First-principles data

indium phosphide (InP) (space group F-43m), under a constant hydrostatic pressure of 8 GPa, in tension along [111], other stresses relaxed, stress and strain counted from the hydrostatic state | PBEsol | tensile Cauchy stress σ at a strain of 1% 1.14 GPa | tensile Cauchy stress σ at a strain of 2.5% 2.89 GPa | tensile Cauchy stress σ at a strain of 5% 5.92 GPa | tensile Cauchy stress σ at a strain of 7.5% 9.00 GPa | tensile Cauchy stress σ at a strain of 10% 12.0 GPa | tensile Cauchy stress σ at a strain of 12.5% 14.9 GPa
aluminum nitride (AlN) (space group P6<sub>3</sub>mc), ordered alloy with zinc at a site fraction x = 1/8 on the aluminum sublattice, wurtzite structure, neutral Al7ZnN8 cell of symmetry P3m1, in tension along [0001], other stresses relaxed | PBEsol | tensile Cauchy stress σ at a strain of 1% 2.13 GPa | tensile Cauchy stress σ at a strain of 2.5% 6.45 GPa | tensile Cauchy stress σ at a strain of 5% 14.7 GPa | tensile Cauchy stress σ at a strain of 7.5% 22.6 GPa | tensile Cauchy stress σ at a strain of 10% 29.8 GPa | tensile Cauchy stress σ at a strain of 12.5% 35.6 GPa
Si (space group Fd-3m), ordered alloy with As on 1 of 16 Si sites, neutral Si15As cell of symmetry F-43m, in tension along [111], other stresses relaxed | r2SCAN | tensile Cauchy stress σ at a strain of 15% 17.2 GPa | tensile Cauchy stress σ at a strain of 17.5% 17.6 GPa | tensile Cauchy stress σ at a strain of 20% 17.5 GPa | tensile Cauchy stress σ at a strain of 22.5% 16.2 GPa
Al (space group Fm-3m), under a constant hydrostatic tension of 2 GPa, in tension along [100], other stresses relaxed, stress and strain counted from the hydrostatic state | r2SCAN (remark: past the first instability in r2SCAN) | tensile Cauchy stress σ at a strain of 35% 13.0 GPa